DFT results

* initially bare Si(100), with buckled dimers (p(2×2)), after adsorbing 13.5 Cl per nm², removal of one surface atom as SiCl3(g), 1.18 nm² cell: RPBE//r²SCAN+rVV10 (remark: not checked against measurements; a rebuilt layer, which a real surface needn't reach; an upper bound) energy of removal at the most favourable site found, using surface ligands where any are needed 1.25 eV